{"compound": "ordered PbZr₀.₅Ti₀.₅O₃", "space_group": "Amm2, orthorhombic", "system": "+2.25% (001) biaxial strain", "method": "DFT-PBEsol", "volume [Å³/atom]": 13.7}
{"compound": "D019 Al₃Y", "system": "under biaxial strain of -3.6% in the (0001) plane, other dimensions fixed", "method": "DFT-PBEsol", "remark": "without LO-TO splitting", "top optical phonon [cm-1]": 342}
{"compound": "σ-AlTa₂", "system": "ε_[110] = +0.5%, uniaxial", "method": "MACE-MPA-0 (machine-learned potential)", "energy relative to the unstrained cell [meV/atom]": 0.291, "uniaxial stress, positive in tension [GPa]": 1.097}
{"compound": "ordered WSe₁.₇₅Te₀.₂₅", "space_group": "P3m1, trigonal", "system": "-3% (0001) biaxial strain", "method": "GFN1-xTB (tight binding)", "mean electron mass [m_e]": 0.43}